First-principles data

| compound | space group | case | method | remark | result |
|---|---|---|---|---|---|
| NdPdBi | F-43m, No. 216 | - | DFT (r2SCAN) | - | λ (r2SCAN, 0.05 holes/atom) 0.12; logarithmic average frequency of the Eliashberg function α²F(ω) from r2SCAN with 0.05 doped holes per atom 12.2 meV; superconducting Tc from an anisotropic r2SCAN calculation at a hole concentration of 0.05 per atom 0.0 K; r2SCAN superconducting transition temperature at a doping of 0.05 holes per atom 0.0 K |
| Sc2BiO(001) | P4/nmm, No. 129 | - | r2SCAN+rVV10 | - | surface formation energy 0.72 J/m² |
| Th2N2Se | P-3m1, No. 164 | - | hybrid DFT (HSE06) | - | calculated minimum direct band gap 2.46 eV |
| thortveitite-type Zn2P2O7 | - | - | DD-r2SCANH with spin-orbit coupling | - | DD-r2SCANH minimum direct gap minus fundamental gap 0.62 eV |
| CaTi2N3 | Immm | - | DFT (r2SCAN) | - | relative spread of the superconducting gap Δk across the Fermi surface in r2SCAN 202 %; intrinsic coherence length ξ0 from r²SCAN 793 nm; r2SCAN London penetration depth λL in the clean limit 80 nm; r2SCAN product λ⟨ω²⟩ of EPC constant and mean square phonon frequency 847 meV²; Allen-Dynes logarithmic average frequency ωln calculated with the r2SCAN functional 37.9 meV |
| CoIn4 | Im-3m | - | r2SCAN+rVV10 | - | magnetic moment 0.25 Bohr magnetons per atom |
| FeCrTeO6 | P-421m | - | hybrid DFT (HSE06) | - | calculated energy gap 3.01 eV |
| Lu4S3 | R-3m, No. 166 | - | r2SCAN+rVV10 | - | calculated density 8.98 g cm⁻³; decomposition energy ΔEd (compound minus competing phases) 8 meV per atom; crystal binding energy relative to isolated atoms 5.72 eV atom⁻¹; DOS at the Fermi level 0.32 per eV per atom |
| NaBaFe4As4 | Cmmm, No. 65 | - | DFT (r2SCAN) | - | magnetic moment 0.00 Bohr magnetons per atom |
| Ba2CrVO6(10-10) | P63/mmc, No. 194 | - | r2SCAN+U | - | surface formation energy 0.64 J/m² |
| Ag6ZnSn | Amm2, No. 38 | - | DFT (r2SCAN) | - | formation enthalpy 0.03 eV atom⁻¹ |
| K2ZnTe2 | Ibam, No. 72 | temperature: 600, carriers: electrons, doping: 19 | DFT (r2SCAN) | - | n-type power factor anisotropy at 600 K (AMSET, best-axis peak over worst-axis value at the same doping) 14.7; maximum figure of merit zT under electron doping at 600 K using an assumed lattice thermal conductivity 0.13; electron DP constant 1.2 eV; high-frequency dielectric constant ε∞ used in the AMSET calculation 4.5; εs (AMSET input) 8.3; effective energy of the polar optical phonons 19 meV |
| Sr2La2Cr3MoO12 | C2/m | - | hybrid DFT (HSE06) | with a line 99% as strong at 554 cm⁻¹ | strongest IR-active phonon frequency from the HSE06 hybrid functional 585 cm⁻¹ |
| Sc5As2 | C2/c | - | DFT (r2SCAN) | - | largest atom-resolved magnetic moment 0.23 μB; μ0M 0.11 T; abs((N_↑ − N_↓)/(N_↑ + N_↓)) at EF 4 %; energy of the lowest non-ferromagnetic order relative to the ferromagnetic state 7 meV per magnetic atom |
| TbAgOS | P4/nmm | - | DFT (r2SCAN) | - | K0 90 GPa |
| Mg2SnGeP4 | I-4, No. 82 | - | an independent-particle absorption spectrum (r2SCAN, shifted to HSE06's gap) | - | calculated optical absorption edge minus bandgap 0.30 eV; birefringence at a wavelength of 589 nm 0.088; optical constant n at 589 nm 3.21 |
| Na3Sr3GaP4 | P63mc | - | r2SCAN+rVV10 | - | K0 42 GPa |
| Sc2BiSe | P63/mmc, No. 194 | - | DFT (r2SCAN) | - | modulus of elasticity in shear 43 GPa; E 107 GPa |
| Hf5Sn3(10-11) | P63/mcm, No. 193 | - | r2SCAN+rVV10 | - | surface formation energy 1.96 J/m² |
| AgMg2InSe4 | Pmn21, No. 31 | - | DFT (r2SCAN) | - | formation enthalpy -1.00 eV atom⁻¹ |
| Sc5GeS5 | C2/m, No. 12 | - | r2SCAN+rVV10 | - | formation enthalpy -2.00 eV atom⁻¹ |
| Ti2SnO6 | P-31m, No. 162 | - | G0W0 from r2SCAN (with r2SCAN's spin-orbit coupling added) | - | calculated smallest direct gap from G0W0 with spin-orbit coupling 4.14 eV; calculated energy of the minimum direct gap above Eg in G₀W₀ with SO coupling 0.49 eV |
| Cu2FeO4 | Imma, No. 74 | - | r2SCAN+U | - | modulus of elasticity in shear 65 GPa; E 173 GPa |
| Ce4MgN5 | I4/mmm, No. 139 | - | DFT (r2SCAN) | - | K0 135 GPa |
| Zn3TeS2 | Fdd2, No. 43 | - | r2SCAN+rVV10 | - | modulus of elasticity in shear 31 GPa; E 82 GPa |
| K2Zn3GeP4 | C222, No. 21 | - | r2SCAN+rVV10 | - | magnetic moment 0.00 Bohr magnetons per atom |
| ordered Sn0.25Ge0.75 | P-4m2, No. 115 | - | DFT (r2SCAN) | - | modulus of elasticity in shear 42 GPa; E 103 GPa |
| Rb2LiNbS4 | Fddd, No. 70 | - | r2SCAN+rVV10 with independent particles and HSE06's gap | - | Abbe number 12.4; spread in the absorption edge across light polarizations 0.42 eV; ion-clamped dielectric constant within the independent-particle approximation (IPA) 4.23; photovoltaic efficiency limit for an absorber thickness of 500 nm 1.5 %; optical absorption coefficient α at 589 nm 0.00 per μm |
| MoCoSi | Pnma, No. 62 | - | DFT-PBEsol | - | calculated energy gap 0.00 eV |
| C15 SrRh2 | - | - | DFT (r2SCAN) | - | formation enthalpy -0.28 eV atom⁻¹ |
| Ba6Ga2O8(O2) | I4/m, No. 87 | - | hybrid DFT (HSE06) | - | calculated energy gap 4.21 eV |
| Sc3GeS2 | Immm, No. 71 | - | r2SCAN+rVV10 | - | CIELAB a* − b* -3.6 |